Calculated properties

Q: What does PBEsol+SOC give for tetragonal Al₂AsSb (P4̄m2) (+2% (001) biaxial strain)?
A: The E_strain is 5.602 meV atom⁻¹ and the mean in-plane normal stress in the tension-positive convention is 1.713 GPa.

Q: What does GFN1-xTB (tight binding) give for zincblende SiC (+1% axial strain in the [001] direction)?
A: The E_strain is 0.864 meV atom⁻¹ and the uniaxial stress (+ tensile, − compressive) is 2.465 GPa.

Q: What does DFT-PBEsol give for CdTe (+2.25% (111) biaxial strain)?
A: The E_strain is 7.389 meV atom⁻¹ and the mean in-plane normal stress in the tension-positive convention is 1.597 GPa.

Task: estimate the PET-OMat-S+D3(BJ) (machine-learned potential) result for antifluorite Rb₂Se (-0.75% (001) biaxial strain).
Answer: E_strain 0.403 meV atom⁻¹ and mean in-plane normal stress in the tension-positive convention -0.204 GPa

Task: estimate the PBEsol+D3(BJ) result for LiF (-0.5% (111) biaxial strain).
Answer: E_strain 0.278 meV atom⁻¹ and mean in-plane normal stress in the tension-positive convention -0.889 GPa

Task: estimate the DFT-PBEsol result for cubic TaKO₃ (Pm3̄m) (-2.4% (001) biaxial strain).
Answer: E_strain 25.61 meV atom⁻¹ and mean in-plane normal stress in the tension-positive convention -14.00 GPa

Q: What does DFT-r2SCAN give for GaAs (-0.5% axial strain in the [110] direction)?
A: The E_strain is 0.231 meV atom⁻¹ and the uniaxial stress (+ tensile, − compressive) is -0.602 GPa.

Task: estimate the PET-OMAD-S (machine-learned potential) result for trigonal B₂NP (P3m1) (+0.8% axial strain in the [11̄00] direction).
Answer: E_strain 0.653 meV atom⁻¹ and uniaxial stress (+ tensile, − compressive) 2.836 GPa

Task: estimate the MS2 result for trigonal GaSrGeH (P3m1) (+2% (0001) biaxial strain).
Answer: E_strain 6.564 meV atom⁻¹ and mean in-plane normal stress in the tension-positive convention 2.938 GPa

Q: What does LAK give for ceria (CeO₂) (Fm3̄m) (+2% (001) biaxial strain)?
A: The E_strain is 11.84 meV atom⁻¹ and the mean in-plane normal stress in the tension-positive convention is 7.373 GPa.

Q: What does SCAN give for orthorhombic GeSi₃ (Fmm2) (+1% axial strain in the [100] direction)?
A: The E_strain is 1.199 meV atom⁻¹ and the uniaxial stress (+ tensile, − compressive) is 1.712 GPa.

Task: estimate the DFT-PBEsol result for zincblende BP (-1.5% axial strain in the [110] direction).
Answer: E_strain 3.259 meV atom⁻¹ and uniaxial stress (+ tensile, − compressive) -5.979 GPa

Task: estimate the PBE+SOC result for GaSb (-1% (001) biaxial strain).
Answer: E_strain 1.532 meV atom⁻¹ and mean in-plane normal stress in the tension-positive convention -0.779 GPa

Q: What does r2SCAN+D3(BJ) give for berndtite (SnS₂) (P3̄m1) (+1% (0001) biaxial strain)?
A: The E_strain is 2.252 meV atom⁻¹ and the mean in-plane normal stress in the tension-positive convention is 1.588 GPa.

Task: estimate the PET-OMAD-S (machine-learned potential) result for GaP (+2.4% (001) biaxial strain).
Answer: E_strain 8.158 meV atom⁻¹ and mean in-plane normal stress in the tension-positive convention 2.672 GPa

Q: What does DFT (LDA) give for rhombohedral GaBAsSb (R3m) (+2.4% (0001) biaxial strain)?
A: The E_strain is 13.99 meV atom⁻¹ and the mean in-plane normal stress in the tension-positive convention is 4.510 GPa.

Q: What does PET-OMat-S+D3(BJ) (machine-learned potential) give for AlN (+2% biaxial (0001) strain at constant perpendicular cell length)?
A: The E_strain is 12.78 meV atom⁻¹ and the mean in-plane normal stress in the tension-positive convention is 9.430 GPa.

Task: estimate the optB88-vdW result for MgGeN2 (R3m) (+1.5% biaxial strain in the (0001) plane, other dimensions held).
Answer: E_strain 5.423 meV atom⁻¹ and mean in-plane normal stress in the tension-positive convention 4.285 GPa

Task: estimate the PET-MAD-S 1.6 (machine-learned potential) result for rutile RhO₂ (-3% (110) biaxial strain).
Answer: E_strain 37.61 meV atom⁻¹ and mean in-plane normal stress in the tension-positive convention -20.72 GPa

Q: What does PET-OMat-S (machine-learned potential) give for AuCu3-type YIn3 (Pm-3m) (-0.5% biaxial strain in the (001) plane)?
A: The E_strain is 0.190 meV atom⁻¹ and the mean in-plane normal stress in the tension-positive convention is -0.260 GPa.

Task: estimate the DFT-PBEsol result for rhombohedral AlGaN₂ (R3m) (+1% [11̄00] uniaxial strain, lateral dimensions fixed).
Answer: E_strain 1.170 meV atom⁻¹ and uniaxial stress (+ tensile, − compressive) 3.768 GPa

Q: What does vdW-DF-cx give for InP (+2% biaxial (110) strain at constant perpendicular cell length)?
A: The E_strain is 9.193 meV atom⁻¹ and the mean in-plane normal stress in the tension-positive convention is 2.815 GPa.

Task: estimate the PET-OMAD-S (machine-learned potential) result for L12 YPt3 (Pm-3m) (+1% biaxial strain in the (001) plane).
Answer: E_strain 2.367 meV atom⁻¹ and mean in-plane normal stress in the tension-positive convention 2.214 GPa

Task: estimate the PBE+D3 result for In (I4/mmm) (-1.2% uniaxial strain along [100]) (remark: doubtful: the k-mesh, or the interpolation on it, may be too coarse).
Answer: E_strain -0.096 meV atom⁻¹ and uniaxial stress (+ tensile, − compressive) -0.223 GPa

Q: What does DFT-PBEsol give for zinc-blende AlP (F-43m) (+1.5% shear strain between [001] and [110])?
A: The E_strain is 0.850 meV atom⁻¹ and the shearing stress is 0.888 GPa.

Q: What does PET-OMAD-S (machine-learned potential) give for cubic BAs (F4̄3m) (+2.4% (111) biaxial strain)?
A: The E_strain is 15.82 meV atom⁻¹ and the mean in-plane normal stress in the tension-positive convention is 7.388 GPa.

Q: What does PET-MAD-S 1.6 (machine-learned potential) give for sphalerite (ZnS) (+1% axial strain in the [111] direction)?
A: The E_strain is 0.693 meV atom⁻¹ and the uniaxial stress (+ tensile, − compressive) is 1.155 GPa.

Task: estimate the rigid-ion Morse (force field) result for rhombohedral TiBaO₃ (-1.5% axial strain in the [0001] direction) (remark: doubtful).
Answer: E_strain 2.842 meV atom⁻¹ and uniaxial stress (+ tensile, − compressive) -4.742 GPa

Task: estimate the DFT-r2SCAN result for Ag (-1.5% (001) biaxial strain) (remark: doubtful: the k-mesh, or the interpolation on it, may be too coarse).
Answer: E_strain 0.391 meV atom⁻¹ and mean in-plane normal stress in the tension-positive convention -1.038 GPa